First-principles data

Task: estimate the ωB97X-D3(BJ) result for gaseous TaOCl⁻ (doublet, anion of: chlorooxotantalum).
Answer: harmonic frequency ω_1 (of 3 modes, lowest first) 103 1/cm, harmonic frequency ω_2 (of 3 modes, lowest first) 312 1/cm and harmonic frequency ω_3 (of 3 modes, lowest first) 967 1/cm